First-principles data

Within r2SCAN, a neutral As$_\text{i}$ center in AsAuTe (Pnma) (24-atom cell) is found to have a maximum displacement of a host atom from its unrelaxed position of 1.075 Å. Within PBEsol, a neutral O$_\text{i}$ center in Cr$_7$Se$_8$ (C2/m) (30-atom cell) is found to have a maximum displacement of a host atom from its unrelaxed position of 0.696 Å.